Computed values

Calculations on high quartz (SiO2) with PBEsol (remark: doubtful: it includes the strain energy of another functional's geometry) yield an energy relative to the P3221 phase of 5.44 meV per atom. With CHGNet 0.3.0 (machine-learned potential), we obtain for trigonal Se an energy relative to the P3221 phase of 0.00 meV per atom. With PBE+D3(BJ), we obtain for β-HgS an energy relative to the P3221 phase of 22.80 meV per atom. Calculations on SnO2 (space group P3121) with SevenNet-l3i5 (machine-learned potential) yield an energy relative to the P3221 phase of -0.41 meV per atom. Calculations on cubic HgTe (space group F-43m, #216) with LDA (remark: doubtful: it includes the strain energy of another functional's geometry) yield an energy relative to the P3221 phase of -29.98 meV per atom. With SevenNet-l3i5 (machine-learned potential), we obtain for fluorite-type GeO2 an energy relative to the P3221 phase of 613.2 meV per atom.